crystal & space group & functional & energy of formation [eV/atom] \\
\hline
rhombohedral SrHfF$_6$ & No. 166 & DFT (LDA) & -4.0 \\